Calculated properties

Within r2SCAN+rVV10, the reaction C4H11O3Si* + H2 → Si(nBu)(OH)3 + H* at a full inhibitor layer of butyltrihydroxysilane (bound by Si(nBu)(OH)3 → SiC4H11O3* + ½ H2; 5.1 per nm²) on bare ruthenium(0001) (A = 1.57 nm² per cell) (remark: this method missed its lab check on layers' densities and losses; other bonds change too) is found to have an E(adsorbed products) − E(separated reactants) of 0.09 eV, a ΔE_rxn (separated reactants → separated products) of 1.91 eV and a product desorption energy of 1.82 eV.
Within transition-state theory on r2SCAN+rVV10, bis(ethylbenzene)molybdenum adsorbed on bare amorphous HfO2 surface (A = 1.19 nm² per cell) (remark: crowded by its periodic images; one patch of a glass that a learned potential made) is found to have an Arrhenius activation energy Ea,des for desorption of the intact molecule, T = 250 °C of 1.50 eV, a log10 of the pre-exponential factor for molecular desorption in s⁻¹ at 250 °C of 18.8, a log10 of the rate coefficient for molecular desorption in s⁻¹ at 150 °C of 0.9, a log10 of the rate coefficient for molecular desorption in s⁻¹ at 250 °C of 4.4, a log10 of the rate coefficient for molecular desorption in s⁻¹ at 350 °C of 6.7 and a log10 of the rate coefficient for molecular desorption in s⁻¹ at 450 °C of 8.3.